DFT results

formula, system, method, remark, smallest bonded Hf–O distance [Å], longest Hf–O bond length [Å]
hydroxylated m-HfO2(-111) with terminal and bridging OH coverages of 2.3 and 2.3 nm⁻², "surface Hf atom (bonded to 5 O; 1.6 Å below the adsorbate-free surface's top heavy atom) beside the adsorbed product of the step O-H* + (O)2Hf(NEtMe)2* → (O)3Hf(NEtMe)* + HNEtMe (earlier: Hf(NEtMe)4 binds at O-H and loses NEtMe as HNEtMe, then the grafted group loses NEtMe as HNEtMe to another O-H), coverage = 0.76/nm2", r2SCAN+rVV10, the product may have lower forms, 1.93, 2.24